DFT results

formula & space group & system & functional & remark & ¹⁷O quadrupole coupling constant [MHz] & Voronoi spin population of the atom [electrons] \\
\hline
α-quartz silica & #154 & nearest-neighbor F_i–N_O pair, charge +1, spin 1/2, about C1 symmetry, nucleus: O with 2 Si at 1.58 to 1.64 Å, 2.68 Å from the atom with the most spin & r2SCAN on HSE06 geometries & - & -5.22 & 0.025 \\
monoclinic hafnium oxide & #14 & Mo_Hf center, charge -2, spin 1, about C1 symmetry, nucleus: O with 2 Hf at 2.01 to 2.03 Å and 1 Mo at 2.06 Å, 2.06 Å from the atom with the most spin & r2SCAN on HSE06 geometries & this charge is never the stable one & 1.33 & 0.079 \\
α-Al2O3 & R-3c & Ge on Al's site, charge 0, spin 1/2, about C3 symmetry, nucleus: O with 3 Al at 1.84 to 1.96 Å and 1 Ge at 1.97 Å, 1.97 Å from the atom with the most spin, mean of 3 alike & r2SCAN on HSE06 geometries & this charge is never the stable one & 2.51 & 0.123 \\